Simulation summary

r2SCAN meta-GGA gives Ba2AgO2F2 (I4/mmm) a bare intraband plasma frequency ħω_p of 3.11 eV, a smallest principal Drude plasma energy ħω_p of 0.01 eV, a lowest-energy plasmon of 2.08 eV, an onset of interband transitions of 1.76 eV, an above-plasmon transparency window width of 0.96 eV and an α_s (opaque sample) of 65 %.
r2SCAN meta-GGA predicts that Zn2GaAl5 (Cmcm) (remark: metallic, and in good metals electrons carry most of the heat) has a ratio of bulk modulus to shear modulus of 2.76, a longitudinal sound velocity of 5.30 km/s, a shear wave velocity of 2.62 km/s, a v_m of 2.94 km/s, a θ_Debye of 341 K and an amorphous limit of the lattice thermal conductivity of 0.89 W/(m·K).